{"compound": "clean Ru(0001) compared with amorphous HfO2 with an OH density of 6.7 nm⁻²", "system": "initial uptake of tetrakis(dimethylamido)hafnium after the inhibitor thiophene (100 Pa; a layer with a one-molecule gap in each cell wherever it stays), precursor partial pressure 10 Pa", "method": "transition-state theory on optB88-vdW//r2SCAN+rVV10 (no better than guessing on published processes)", "remark": "r2SCAN+rVV10 missed its lab check on sticking probabilities; first steps on ideal surfaces, not a film's selectivity; one patch of a glass that a learned potential made; this approach missed its lab check on selectivity; uptake on Ru(0001) may be too high", "log10 of the uptake rate on Ru(0001) over that on HfO2 (150 °C)": -0.1, "log10 of the uptake rate on Ru(0001) over that on HfO2 (250 °C)": -1.7, "log10 of the uptake rate on Ru(0001) over that on HfO2 (350 °C)": -3.1}